Calculated properties

[rev-vdW-DF2] SiH3Cl adsorbed on Si-terminated MnP-type RhSi(011) (axes b < a < c) precovered with 4.4 PF3 per nm², surface cell area 1.58 nm² (remark: this method missed its lab check on clean surfaces; an adsorbed state may be short-lived; it binds differently on the clean surface): ΔE_ads relative to the clean surface (positive = weaker adsorption) = 0.33 eV
[PBEsol ΔSCF on r2SCAN+rVV10 geometries] hydroxylated (010) face of beta-Ga2O3 bearing 5.8 terminal and 5.8 bridging OH groups per square nanometer, Ti atom (in Cl3Ti; bonded to 3 Cl, and to 3 O of the surface) of the adsorbed product of the step O-H* + TiCl4 → O-TiCl3* + HCl, θ = 0.73 nm⁻² (remark: not checked against measurements; the product may have lower forms; less sure, as electrons probably drifted into a level that the hole pulls down; less sure for a transition metal in a compound): Ti 2p3/2 binding energy shift relative to Ti bonded to 4 Cl in gas-phase TiCl4 = -1.68 eV
[optB88-vdW//rev-vdW-DF2] atomic H on mixed-terminated (Al/Rh) RhAl(110) precovered with 8.9 CH3 species per nm², surface cell area 1.01 nm² (remark: the same calculation in rev-vdW-DF2 missed its lab check on clean surfaces): ΔE_f (vs. H2(g)) = -0.05 eV, ΔE_ads relative to the clean surface (positive = weaker adsorption) = 0.38 eV
[transition-state theory with Eckart tunneling on ωB97M-V//ωB97X-D3(BJ)] the gas-phase protolysis Al(C2H5)I2 + HI → AlI3 + C2H6 (remark: this method missed its lab check on rates): log10 of the high-pressure-limit rate constant (cm³ molecule⁻¹ s⁻¹) at 100 °C = -17.3, log10 of the high-pressure-limit rate constant (cm³ molecule⁻¹ s⁻¹) at 200 °C = -16.6, log10 of the high-pressure-limit rate constant (cm³ molecule⁻¹ s⁻¹) at 300 °C = -16.1, log10 of the high-pressure-limit rate constant (cm³ molecule⁻¹ s⁻¹) at 400 °C = -15.7
[r2SCAN meta-GGA] indium arsenide (100) (space group #216), As atom 0.19 Å beneath the outermost atom of a slab with a stepped cut, thickness 18.3 Å, in-plane cell 6.11 Å × 6.11 Å (remark: the clean faces are a reconstruction, which may need heat to form; may depend on the slab's thickness): partial charge from Bader analysis = -0.63 e, shortest As-In interatomic distance = 2.488 Å
[HSE06 hybrid DFT] zinc-blende GaAs (space group F-43m), Br migration by the interstitial mechanism, path: the lowest for long-range travel, charge +1: migration barrier E_m = 1.10 eV
[rev-vdW-DF2] bare Ir(111) surface, band of the antisymmetric C-H stretch of CH3 bonded to C (4 modes per cell) at the reacting site after the step ZnEt* → Zn* + Et* (earlier: ZnEt2 dissociates at its bond to Et), cell area 1.0 nm² (remark: such values missed their lab check in r2SCAN+rVV10; the product may have lower forms): mean harmonic wavenumber weighted by IR intensity = 2936 cm^-1
[r2SCAN+rVV10] F2 adsorbed on fluorinated bixbyite In2O3(111), with 3.4 bridging F per nm², coverage 0.56 per nm², intact (remark: at best metastable, as a reacted form is lower in r2SCAN+rVV10): energy cost of deforming the surface to its adsorbed geometry = 0.14 eV, E_def(adsorbate) = 0.52 eV, interaction energy between the deformed adsorbate and the deformed surface = -1.12 eV, E_ads,nl (nonlocal dispersion part of the adsorption energy) = -0.11 eV, ΔZPE of adsorption = 0.02 eV, maximum harmonic frequency of the adsorbate = 545 cm^-1
[r2SCAN+rVV10] amorphous Si3N4 terminated with 4.3 F atoms and 4.3 NH groups per nm², etch step (*N)3SiF + HF(g) + NH3(g) → (*N)2SiF2 + *NH + NH3(g) (HF breaking the Si-N back bond, with NH3 as the proton's relay), Si center, neighbors before reaction F (1.58 Å), N (1.73 Å), N (1.77 Å) and N (1.80 Å), scission of the 1.80 Å bond, 1.16 nm² cell (remark: not checked against measurements; its edge-sharing tetrahedra may be unusually reactive; one patch of a glass that a learned potential made; one site of one small amorphous model; the surface is metastable, as it has a lower form): energy of the separated products relative to the separated reactants = -2.05 eV, adsorbed product complex energy with respect to the isolated reactants = -2.64 eV, desorption energy E_des of the volatile product = 0.59 eV
[rev-vdW-DF2//r2SCAN+rVV10] initially clean Ru(10-10) after adsorption of 2.2 N atoms per nm², reaction 1/2 N2(g) → N(surface), 0.92 nm² surface cell (remark: r2SCAN+rVV10 missed its lab check; r2SCAN+rVV10's magnetism here may be an artefact): mean ΔE_rxn from zero up to this coverage = -0.77 eV, ΔE_r averaged over the coverage interval starting at 1.1 nm⁻² and ending at this coverage = -0.79 eV
[HSE06 hybrid DFT] Al3InAs4 (space group #215), Be dopant on an Al site, atomically ordered alloy (remark: not checked against measurements): maximum stable charge state, q_max = 0.00 e, lower limit of the stable charge states = -1 e
[DFT (PBEsol)] lone Zn adatom on a coherently strained 2 ML Zn overlayer on Cu(100) (remark: the same calculation in r2SCAN+rVV10 missed its lab check on metal adatoms; the adatom is metastable, as it's lower once it enters or rearranges the surface; the adatom is partly embedded, or the surface buckles under it; the added element's arrangement is assumed): adatom adsorption energy, E_ads = E(slab+atom) − E(slab) − E(atom) = -1.356 eV